DFT results

compound & system & theory & remark & result \\
\hline
the aqueous cleavage of the Si-Si bond of Si(SiH3)(OH)2-SiH3 (a cluster model of silicon) by OH⁻ & 2 further explicit waters, etchant at 1 mol/L, associative path & r2SCAN-D4/SMD//B3LYP-D4 & this method missed its lab check; the change with temperature is unreliable & log10 of the Eyring rate per bond in s⁻¹ (80 °C, 1 mol/L of etchant) 5.4 \\
Al-substituted GaN (P63mc, Ga-site dopant fraction 6.25%, dopant concentration 2.7×10²¹ cm⁻³) & periodically doped with neutral impurities, r2SCAN cell parameters from before doping, excluding SOC & HSE06 on r2SCAN geometries & not checked against measurements & number of free carriers per dopant in the host's bands 0.00; computed band gap of the undoped host 3.199 eV; computed gap between the doped cell's filled and empty bands (at the sampled k-points) 3.288 eV \\
4H-SiC & Al-on-Si substitution adjacent to a Ge-on-Si substitution, 4H polytype, charge 0, spin 1/2, on the hexagonal site of Si and the hexagonal site of Si, about C1 symmetry, nucleus: C with 2 Si at 1.84 to 1.85 Å, 1 Ge at 1.95 Å and 1 Al at 1.99 Å, 3.17 Å from the atom with the most spin & r2SCAN on HSE06 geometries & probably depends on the cell's size & net spin on the atom (in its Voronoi cell) 0.117 electrons \\
elementary step SiH$_3$Cl* → SiH$_3$* + Cl* on RuSi(110) (CsCl structure, Ru/Si termination) precovered with 14.4 Si nm⁻² & slab cell with a surface area of 0.97 nm² & optB88-vdW//rev-vdW-DF2 & not checked against measurements; the surface itself rearranges & reaction energy (each species adsorbed separately) -0.65 eV \\
interstitial H in non-crystalline Sn-Zn oxide of metal ratio Sn:Zn = 1:1 & E$_F$ = E$_{CBM}$, μ = ½E(H$_2$) & HSE06 (relaxed in HSE06) & a learned potential made the glass; not checked against measurements; some of its traps are shallow in r2SCAN, and may ionise in a larger cell & standard deviation over sites of the formation energy (charge -1) 0.46 eV \\
H-adatom-decorated Co_Mo in isolated 1L 2H-MoS$_2$ & - & r2SCAN+rVV10 & a lower bound, as the guest's own compounds aren't counted; not checked against measurements & formation energy when neutral (Mo-rich, with Co from hcp Co and H from H2 gas) 3.65 eV; formation energy when neutral (S-rich, with Co from hcp Co and H from H2 gas) 0.87 eV \\
Mg-doped 4H-SiC (P6₃mc, 1.3×10²¹ cm⁻³, 2.78% of Si sites substituted) & ordered array of neutral impurities on quasi-cubic (k) sites, 4 nearest-neighbor C, pure host's r2SCAN lattice, local symmetry 3m, spin-orbit coupling neglected & HSE06 on r2SCAN geometries & not checked against measurements; another form is close in energy, and other methods may prefer it & computed gap between the doped cell's filled and empty bands (at the sampled k-points) 0.113 eV \\
amorphous In-Ga mixed oxide with a molar In-to-Ga ratio of 2:1 & O atom (of a hydroxyl; neighbours In at 2.19 Å (which has 6 O), In at 2.34 Å (6 O), In at 2.49 Å (6 O); H at 0.979 Å; 0.98 Å from the defect) at interstitial H (charge +1; as a hydroxyl; nearest metals In at 2.5 Å, In at 2.7 Å, In at 2.7 Å, In at 2.8 Å and In at 2.9 Å) & HSE06 on r2SCAN geometries & such values missed their lab check; a learned potential made the glass & quadrupole coupling C_Q of ¹⁷O -4.56 MHz; field-gradient asymmetry η 0.66 \\
clean Mo(110) surface & surface Mo atom (bonded to 10 Mo, and to F and S of the adsorbate; level with the adsorbate-free surface's top heavy atom; one of 3 alike) beside reacted SF4 (split into S (on Mo) and 4 × F (on Mo)), adsorbed at a surface density of 0.89 × 10¹⁴ per cm² & r2SCAN on r2SCAN+rVV10 geometries & other products may be lower & Bader charge of Mo (ground state) 0.37 e; Bader charge of Mo (with the core hole, counting its charge) -0.06 e; range of the initial-state Mo 3d5/2 shifts over the like atoms (highest less lowest) 0.12 eV \\
bare Ru(0001) & band of the Ti-N stretch of N bonded to two C and Ti (one mode per cell) at the reacting site after the step Ti(NMe2)4 → Ti(NMe2)3* + NMe2*, 1.0 nm² cell & rev-vdW-DF2 & not checked against measurements; the product may have lower forms & infrared intensity (per cell, field normal to the surface) 11 km/mol \\
single Cl-for-O substitution in an amorphous oxide with cation composition In:Ga:Zn = 2:3:1 & Fermi level at E$_c$, μ referenced to ½E[Cl$_2$] and ½E[O$_2$] & r2SCAN & a learned potential made the glass; not checked against measurements & standard deviation over sites of the formation energy (charge +1) 0.35 eV \\
wurtzite AlN & Ti-on-Al substitution adjacent to a Zr-on-Al substitution, charge +1, spin 1/2, about Cs symmetry, nucleus: Al with 4 N at 1.87 to 1.90 Å, 2.96 Å from the atom with the most spin, mean of 2 alike & DD-PBE0 on HSE06 geometries & the isotropic part lacks core polarization & isotropic ²⁷Al hyperfine coupling a 3.55 MHz; axial ²⁷Al hyperfine coupling b (A∥ = a + 2b) 0.62 MHz \\